r2SCAN meta-GGA run on O vacancy with 2 added H atoms near the amorphous Al2O3/amorphous InGa3Zn2O8 interface, depth in a-InGa3Zn2O8 = 2.6 Å, relative to interface 1 (remark: one site in one model; includes a wider rearrangement of the stack; a lower structure may be missing; the passivant doesn't stay bonded at the defect; an unsure charge correction; its depth differs with its charge; not checked against measurements) finished: dissociation energy into 2 separate interstitial H atoms 5.5 Å into amorphous InGa3Zn2O8 (positive if bound), Fermi level at the valence band maximum of amorphous InGa3Zn2O8 = -0.61 eV, energy gained by binding 2 separate interstitial H atoms from 5.5 Å into a-InGa3Zn2O8 (positive if bound), E_F at the middle of the a-InGa3Zn2O8 band gap = -0.61 eV
rev-vdW-DF2 run on SiI3OC(CH3)(CHC(CH3)(O))* on Si-terminated CoSi2(111) (remark: this method missed its lab check; a lower, chelated state may have been missed) finished: adsorption energy (negative values indicate binding) = -1.40 eV, formation energy referenced to gas-phase CH4, H2O, SiH4, HI and H2 = 1.51 eV
BEEF-vdW on rev-vdW-DF2 geometries run on bare (111)-oriented copper surface, ordered monolayer of the alkyne C20H38 (R-C≡CH → RCC* + ½ H2, R = octadecyl), Γ = 4.55 molecules nm⁻², 1/cell (remark: not checked against measurements) finished: per-molecule reaction energy ΔE_r (from the uncoated surface and gaseous reactant, ΔE_r < 0 favorable) = -1.32 eV, work function Φ of the uncoated substrate = 4.98 eV
RPBE//rev-vdW-DF2 run on CH2NC adsorbed on the Rh (111) facet (remark: the same calculation in rev-vdW-DF2 missed its lab check) finished: formation energy (gas-phase references: CH4, NH3, H2) = 3.64 eV
PBE0-D3(BJ)/SMD//B3LYP-D4 run on Ge–Si bond oxidation in Ge(SiH3)(OH)2-SiH3 (SiGe cluster model) by aqueous H2O2, 6 additional explicit water molecules, 1 M etchant, stepwise oxidation (remark: this method missed its lab check; no saddle was found, so a constrained structure stands in for it) finished: relative free energy of TS2 at 25 °C (Ge-Si cleavage, separated reactants taken as zero) = 62.6 kJ mol⁻¹
r2SCAN-D4/SMD//B3LYP-D4 run on Si–O bond cleavage in Si(OH)2F-OH by HF with H3O⁺ in aqueous solution, reactants plus 3 explicit H2O, preformed etchant complex conc. 1 M, associative mechanism (remark: this method missed its lab check; in ωB97M-V/SMD it lies below a neighboring minimum, so is no barrier from that side) finished: Gibbs free energy of the second transition state (H transfer) relative to the separated reactants at 25 °C = 21.6 kJ mol⁻¹
RPBE//rev-vdW-DF2 run on adsorbed layer of O atoms on Si-terminated Mo5Si3(110), surface cell area 1.01 nm² (remark: not checked against measurements; the surface itself rearranges; lies above a mixture of thinner and denser layers in rev-vdW-DF2) finished: mean formation energy per adsorbate at 13.9 per nm², against O2(g) = -2.82 eV, mean formation energy per adsorbate at 15.9 per nm², against O2(g) = -2.84 eV
rev-vdW-DF2 run on Mo(110) with adsorbed Si(CH3)2(N(CH3)2) finished: shortest N–Mo bond length between adsorbate and surface = 2.29 Å, shortest Si–Mo bond length between adsorbate and surface = 2.58 Å, shortest C–Mo bond length between adsorbate and surface = 2.69 Å, d_max(C-N) within the adsorbate = 1.48 Å, internal N-Si bond length of the adsorbate = 1.86 Å, d_max(Si-C) within the adsorbate = 1.92 Å
RPBE//rev-vdW-DF2 run on decomposition of adsorbed CHCHCH to adsorbed C2H2 and adsorbed CH on Al/Ni-terminated NiAl(110) (remark: not checked against measurements) finished: reaction energy at infinite separation of the adsorbed species = 0.00 eV
r2SCAN+rVV10 run on coherent rutile TiO2/GeO2 multilayer with periodic (001) stacking, 1 and 1 cation planes in turn, stress-free, space group Cmmm, the ideal rutile cell's axes a ≤ b (remark: this method missed its lab check; undoped rutile TiO2 comes out much too soft) finished: frequency of the soft mode polarized along a = 247 cm-1, polar soft-mode frequency ω_SM along b = 247 cm-1, soft-mode frequency along the c axis = 125 cm-1, proportion of the ionic dielectric response along a arising from the soft phonon = 0.55, ratio of the soft-mode dielectric strength to the ionic permittivity along b = 0.55, soft-mode fraction of the ionic dielectric constant along c = 0.75
optB88-vdW//r2SCAN+rVV10 run on methylated amorphous SiO2 with 2.8 Si-CH3/nm² and 1.4 OH/nm² (model of SiOCH), reaction O-H* + MoOF4 → O-MoOF3* + HF, 1.45 nm² supercell (remark: r2SCAN+rVV10 missed its lab check on barriers; one patch of a glass that a learned potential made; the slab may have a lower form) finished: activation energy E_a referenced to the adsorbed state = 0.81 eV, transition-state energy relative to the separated reactants = -0.07 eV
vdW-DF2 run on AsH3 adsorbed on TiN(111) with a full monolayer of O at the next N lattice sites and 1/3 ML H bonded to the O, molecular adsorption, coverage 1.08 nm⁻² (remark: not checked against measurements; an idealized termination) finished: E_ads (negative for stable adsorption) = -0.31 eV
rev-vdW-DF2 run on Hf(NMe2)4 adsorbed on bare Ru(0001), coverage 0.99 per nm², intact finished: shortest bond from adsorbate Hf to surface Ru = 2.87 Å
ωB97M(2)//PBE0-D3(BJ) run on gas-phase reaction SbCl3(NH3) → SbCl3 + NH3 (remark: not checked against measurements) finished: bond-breaking enthalpy at 298 K = 38.5 kJ mol⁻¹
HSE06 + Boltzmann transport with a constant mean free path run on YNiGe2 [No. 63], geometry optimized at the r²SCAN level, axis convention a < c < b (remark: not checked against measurements) finished: orbital MR (B ⊥ I, Bλ = 100 T nm, three-axis average) = 2.1 %, orbital MR (B ⊥ I, Bλ = 1000 T nm, three-axis average) = 47 %, longitudinal orbital MR ratio [ρ(B) − ρ(0)]/ρ(0) at Bℓ = 100 T nm, three-axis mean = 0.91 %, longitudinal orbital MR ratio [ρ(B) − ρ(0)]/ρ(0) at Bℓ = 1000 T nm, three-axis mean = 17 %
DFT (PBEsol) run on monoclinic HfO2 (P21/c), in-plane lattice fixed to the polar phase's (001) plane at +1% biaxial strain, most stable orientation of this phase (remark: not checked against measurements) finished: smallest pseudocubic lattice constant = 5.068 Å, length of the middle pseudocubic axis = 5.221 Å, largest pseudocubic lattice parameter = 5.281 Å
r2SCAN+rVV10 run on bare W(110), surface W atom (bonded to H and 10 W, and to N of the adsorbate; 0.2 Å above the adsorbate-free surface's top heavy atom) beside reacted Ti(NMe2)4 (split into C8H23N4Ti (on W) and H (on W)), coverage 0.88 per nm² (remark: other products may be lower) finished: bond distance R(W–H) = 1.89 Å, length of the shortest tungsten–tungsten bond = 2.70 Å, longest W–W bond length = 3.33 Å, surface–adsorbate W–N bond length = 2.24 Å
PBEsol (partly with r2SCAN force constants) + T-matrix and Boltzmann transport run on indium gallium zinc oxide [No. 160], Y_Ga, ordered structural model, uncharged defects at 1 × 10²⁶ m⁻³, orientation-averaged (remark: the same calculation in r2SCAN missed its lab check; the real, disordered material conducts heat much less well) finished: phonon thermal conductivity at room temperature with the defect's mass mismatch but unchanged force constants = 23.1 W/m-K, κ_lat at room temperature with the defect modeled as a pure force-constant perturbation = 21.4 W/m-K
r2SCAN on HSE06 geometries run on aluminum nitride, As_Al, charge -1, spin 1/2, about Cs symmetry, nucleus: Al with 4 N at 1.83 to 1.91 Å, 3.42 Å from the atom with the most spin, mean of 2 alike (remark: this charge is never the stable one) finished: e²qQ/h of ²⁷Al = -5.90 MHz, net unpaired spin inside the atomic Voronoi polyhedron = 0.001 electrons
DFT (PBEsol) run on Ruddlesden-Popper Ca2HfO4, (001) film at +2% biaxial strain, space group Pbca (remark: not checked against measurements) finished: energy cost of straining the stress-free cell = 64.0 meV per formula unit, average in-plane stress (tensile positive) = 4.6 GPa
rev-vdW-DF2//r2SCAN+rVV10 run on amorphous Si3N4 with 4.3 NH2 and 4.3 NH per nm², reaction AcOH → OAc* + H* (by O-H scission, opening one of the surface's Si-N bonds; AcOH = acetic acid), 1.16 nm² cell (remark: r2SCAN+rVV10 missed its lab check on barriers; its edge-sharing tetrahedra may be unusually reactive; one patch of a glass that a learned potential made; the slab has a lower form) finished: activation energy E_a referenced to the adsorbed state = 0.47 eV, transition-state energy relative to the separated reactants = -0.46 eV
r2SCAN meta-GGA run on amorphous multicomponent oxide with In, Ga and Zn cations in a mole ratio of 2:1:2, Zn atom (bonded to 4 O; 2.44 Å from the defect) at interstitial H (charge -1; as H on metal; nearest metals Zn at 1.8 Å, In at 1.9 Å, Zn at 2.4 Å, In at 3.3 Å and Zn at 3.4 Å) (remark: not checked against measurements; a learned potential made the glass; usually not the lowest form at this charge; without the cell's charged background, about 0.2 eV higher per unit of positive charge; with the core hole its sign may differ) finished: initial-state Zn 1s core-level binding energy shift relative to the Zn average in the defect-free film = -0.07 eV, ΔE_B(Zn 1s, initial state) with respect to the same site in the defect-free cell = 0.09 eV
LAK on r2SCAN geometries run on amorphous In-Zn oxide (In:Zn = 1:1), O atom (bonded to 3 In and 1 Zn; 3.78 Å from the defect) at an O vacancy holding one H (charge +1; as H on metal; the missing O was bonded to 1 In and 3 Zn; nearest metals Zn at 1.9 Å, In at 1.9 Å, Zn at 2.1 Å, Zn at 2.6 Å and Zn at 3.3 Å) (remark: such values missed their lab check; a learned potential made the glass) finished: ¹⁷O C_Q = 2.55 MHz
DFT (PBEsol) run on cation-codoped polar orthorhombic Hf0.5Zr0.5O2 containing In (12.5% of cation sites) and Ta (12.5% of cation sites), zero stress, one Hf12Zr12In4Ta4O64 SQS supercell, coherent switching path through the t-phase (remark: not checked against measurements) finished: polarization reversal barrier = 56.7 meV per formula unit, energy difference between the reversed and initial states at fixed dopant positions = -0.6 meV per formula unit, ferroelectric polarization P_s along c, half of the total reversal 2P_s = 53.1 μC cm⁻²
r2SCAN+rVV10 run on one Ag atom on free-standing graphene with a single C vacancy whose 3 rim atoms are replaced by N, at the transition state for passing through finished: atom–sheet distance, measured from the sheet's mid-plane = 0.02 Å, q_Bader(Ag) = 0.77 e, site-projected moment of Ag (Hirshfeld scheme) = 0.00 μ_B, total magnetic moment = 0 μ_B, distance of closest approach between Ag and N atoms = 1.92 Å, distance of closest approach between Ag and C atoms = 2.30 Å
DD-RSH-CAM run on Cu2O [Pn-3m], interstitial F (remark: this charge state isn't settled) finished: r_min(F–Cu), charge state q = 0 = 1.86 Å, r_min(F–Cu), charge state q = -1 = 2.07 Å
rev-vdW-DF2 run on breakup of surface-bound CH3CH into surface-bound CH2CH and H fragments on (021)-oriented, Si-terminated C49 TiSi2 (crystal axes chosen so that a < c < b) (remark: not checked against measurements) finished: reaction energy at infinite separation of the adsorbed species = -0.17 eV
HSE06 on r2SCAN+rVV10 geometries run on polar orthorhombic (Pca21) Hf0.5Zr0.5O2 with Sc on 6.25% of the cation sites, compensating vacancies on 1.56% of the O sites and uncompensated vacancies on 3.12% of the O sites, stress-free, one quasi-random Hf15Zr15Sc2O61 cell, uniform polarization reversal through the tetragonal structure finished: calculated energy band gap (at the transition state) = 2.06 eV
ωB97M-V/C-PCM//B3LYP-D4 with no outer waters run on the aqueous equilibrium [Cu(H2O)4]⁺ + C4H5NO4²⁻ ⇌ [Cu(C4H5NO4)(H2O)]⁻ + 3 H2O, ligand, in any protonation state: L-aspartate (remark: the same calculation in ωB97M-V/SMD missed its lab check) finished: common logarithm of the equilibrium binding constant at 25 °C = 14.5
rev-vdW-DF2 run on N* on Al-terminated RuAl(100), weakest-bound N at 5.6 atoms/nm² (4/cell), most stable site, others still adsorbed finished: N height above the topmost atoms of the clean surface = 0.40 Å, nearest N–Al separation = 1.81 Å, nearest N–Ru separation = 2.17 Å, distance d_N–N to the nearest neighbouring N of the overlayer = 2.95 Å, q_Bader(N) = -1.70 e
ωB97X-D3(BJ) run on gaseous IrCp(CO)(PH3)⁺, doublet, cation of: carbonyl(cyclopentadienyl)(phosphine)iridium finished: zero-point energy correction = 3.351 eV
HSE06-D3(BJ)//r2SCAN+rVV10 run on Si(100)-(2×1) surface with every surface dimer terminated by one H per atom, etch step F2(g) → F (on a further Si and a further Si) + F (on its neighbour Si), with the surface's Si-Si parted (the first reaction of F2 near the Si-Si back bond of (*Si)2(*SiH)SiF), 1.18 nm² surface cell (remark: not checked against measurements) finished: reaction energy with the separated reactants as the zero of energy = -5.39 eV